Calculated properties

non-crystalline InGaZnO₄ carrying 6.9 OH per nm² of surface, surface Ga atom (bonded to 3 O, and to N of the adsorbate; 1.1 Å below the adsorbate-free surface's top heavy atom) beside the adsorbed product of the step O-H* + O-Hf(NMe2)3* → (O)2Hf(NMe2)2* + HNMe2 (earlier: Hf(NMe2)4 binds at O-H and loses NMe2 as HNMe2), coverage 0.86 per nm² by r2SCAN ΔSCF on r2SCAN+rVV10 geometries (remark: its lab check passed, but had no case like this; one small patch, and a learned potential made the glass; the surface is metastable, as it has a lower form; its calibration, in a metal, may not carry over; the product may have lower forms) → core-level Ga 2p3/2 binding energy (from the vacuum level of the adsorbate-free surface, calibrated to one measured line) 1122.09 eV
clean β-Ga₂O₃(010) slab, surface Ga atom (bonded to H and 3 O; 0.2 Å below the adsorbate-free surface's top heavy atom) beside reacted B2H6 (split into B2H5 (on O) and H (on Ga)), coverage 0.73 per nm² by HSE06 ΔSCF on r2SCAN+rVV10 geometries (remark: its lab check passed, but had no case like this; the surface is metastable, as it has a lower form; its calibration, in a metal, may not carry over; other products may be lower) → core-level Ga 2p3/2 binding energy (from the vacuum level of the adsorbate-free surface, calibrated to one measured line) 1122.72 eV